First-principles data

r2SCAN meta-GGA predicts that an O vacancy near the amorphous SiO2/β-Ga2O3(-201) interface (1.0 Å into the β-Ga2O3 from interface 1) (remark: one site in one model; a metastable level in HSE06; a nearby site is lower; a lower state of another sort isn't counted; the same calculation in HSE06 missed its lab check) has a transition level above valence band of β-Ga2O3 (+2/+1) of 1.68 eV.
ωB97M-V/SMD//B3LYP-D4 with 12 explicit outer waters predicts that the aqueous species Mg(C2O4)(OH)(H2O)3⁻ (octahedral, singlet, ligand bound by 2 carboxyl O; ligand, in any protonation state: oxalate) has a total intrinsic atomic orbital charge on the outer waters of -0.30 e.
PBEsol on HSE06 geometries gives Mo on Zr's site in monoclinic ZrO2 in P21/c (charge 0, spin 1, about C1 symmetry, nucleus: O with 1 Mo at 2.12 Å and 3 Zr at 2.16 to 2.26 Å, 2.12 Å from the atom with the most spin) an isotropic ¹⁷O hyperfine coupling a of 0.14 MHz, an axial ¹⁷O hyperfine coupling b (A∥ = a + 2b) of -2.63 MHz, a quadrupole coupling eQVzz/h of ¹⁷O of -2.11 MHz and a net spin on the atom (in its Voronoi cell) of 0.052 electrons.
HSE06 hybrid DFT predicts that a nearest-neighbor La_Al–Ge_Al pair in α-alumina in R-3c (charge 0, spin 1/2, about C1 symmetry, nucleus: O with 3 Al at 1.84 to 1.98 Å, 1 Ge at 2.15 Å and 1 La at 2.82 Å, 2.15 Å from the atom with the most spin) (remark: this charge is never the stable one) has a principal ¹⁷O hyperfine value (smallest in size) of -119 MHz, a principal ¹⁷O hyperfine value (middle in size) of -119 MHz, a principal ¹⁷O hyperfine value (largest in size) of -185 MHz and a core-polarization part of the isotropic ¹⁷O hyperfine coupling of 16.5 MHz.
RPBE gives Cl substituting for Ni at the coincidence interface of Si-terminated NiSi2(111) with Ta-terminated WC-type TaN(0001) (one solute atom per 0.88 nm², matched at 7:12 surface cells, rotated by 10.9°, TaN strained by -1% and -1%) (remark: the same calculation in r2SCAN missed its lab check; an idealized interface, with no sites tried inside the TaN; the conductor would break within itself first) a Rice-Wang change in the work of separation per solute atom (negative if embrittling) (solute on the TaN fracture surface) of -3.87 eV.
HSE06 on r2SCAN+rVV10 geometries gives NaCl-type Zn0.67Mg0.33O with lithium substituting for 4.17% of the cations and charge-balancing vacancies at 2.08% of the oxygen positions (stress-free, one quasi-random Zn30Mg16Li2O47 cell) (remark: not checked against measurements) a highest filled level relative to the wurtzite phase's (aligned at the anions) of 0.35 eV and a lowest empty level relative to the wurtzite phase's (aligned at the anions) of -0.06 eV.
LAK on r2SCAN geometries gives the P-4m2 phase of Si3Ge with antimony substituted for 1.56% of its germanium atoms (1.9×10²⁰ dopants per cm³) (ordered alloy, periodic array of neutral dopants, at the undoped r2SCAN lattice, no spin-orbit coupling) (remark: not checked against measurements) an energy of the conduction valley at 0.33 of the way from Γ to Z relative to the band edge (undoped host) of 0.156 eV and a change on doping in the energy of the conduction valley at 0.33 of the way from Γ to Z relative to the band edge of 0.018 eV.
PBE0-D3(BJ) on r2SCAN+rVV10 geometries gives the reaction Si-CH3 + HBr → Si-Br + CH4 of one molecule with one Si-CH3 bond in methylated silica glass (SiCOH) with three Si atoms per methyl group (simulation cell Si30C10O55H30) (at one 1.84 Å bond picked for a low product, with the attacked Si bonded to 3 O and 1 C, and the leaving C to 3 H and 1 Si at angles of 111°, 111° and 111° to the bond) (remark: the glass is a bond-switching model) a calculated gap of the cell at Γ (before the molecule comes) of 8.08 eV, a calculated gap of the cell at Γ (with the molecule beside it, before it reacts) of 7.46 eV, a calculated gap of the cell at Γ (at the transition state) of 4.89 eV and a calculated gap of the cell at Γ (in the product) of 7.58 eV.
LAK on r2SCAN geometries predicts that an O atom (bonded to 3 Ga; 3.79 Å from the defect) at interstitial H (charge -1; as H on metal; nearest metals Ga at 1.8 Å, In at 2.0 Å, In at 2.1 Å, Ga at 3.0 Å and Ga at 3.6 Å) in amorphous In-Ga mixed oxide with a molar In-to-Ga ratio of 1:2 (remark: such values missed their lab check; a learned potential made the glass; usually not the lowest form at this charge) has a quadrupole coupling C_Q of ¹⁷O of 4.54 MHz.
ωB97X-D3(BJ) predicts that the reactant complex of the gas-phase protolysis Si(CH3)2(N(CH3)2)(OH) + H2O → Si(CH3)(N(CH3)2)(OH)2 + CH4 (singlet) has a H-C distance (bond that the reaction forms) of 3.31 Å and a H-C Mayer bond order (bond that the reaction forms) of 0.00.
r2SCAN meta-GGA gives an O atom (bonded to 4 Zn; 2.95 Å from the defect) at an O vacancy with one H 2.5 Å away (charge -1; as H on metal; the missing O was bonded to 2 In and 2 Zn; the metals nearest to the vacant site are In at 1.6 Å, In at 1.9 Å, In at 2.5 Å, Zn at 2.5 Å and Zn at 2.8 Å) in non-crystalline In–Ga–Zn oxide with [In]:[Ga]:[Zn] = 5:1:6 (remark: not checked against measurements; a learned potential made the glass; it may ionize in a larger cell; metals trap two of the electrons, and in HSE06 such forms are almost never as stable as charge +1; includes a lasting rearrangement of the glass; without the cell's charged background, about 0.2 eV higher per unit of positive charge; with the core hole its sign may differ) an initial-state O 1s binding-energy shift (relative to its element's mean in the defect-free film) of -0.09 eV and an initial-state O 1s binding-energy shift (relative to the same atom without the defect) of 0.01 eV.
r2SCAN+rVV10 predicts that the etch step (*Si)2(*SiH)Si• + SF6(g) → (*Si)2(*SiH)SiF + SF5(g) (the dangling bond taking F from SF6) on H-terminated Si(100)-(2×1) (one H per dimer atom) (1.18 nm² cell) (remark: not checked against measurements) has an adsorption energy before reaction (negative if bound) of -0.24 eV, a reaction energy (from the separated reactants to the separated products) of -1.52 eV, a reaction energy (from the separated reactants to the adsorbed products, before desorption) of -1.81 eV and a desorption energy of the gaseous product of 0.29 eV.